Simulation summary

DFT-HSE06 gives an ultrathin sheet of palladium selenite an ionisation energy of 6.73 eV.
DFT-PBE predicts that PtPd (space group C2/m, no. 12) has a lattice constant a of 9.255 Å, a cell length b of 2.790 Å, a c lattice constant of 4.847 Å, a calculated density of 16.25 g/cm^3, a ⟨d_NN⟩ of 2.773 Å and a β angle of the conventional unit cell of 100.0 °.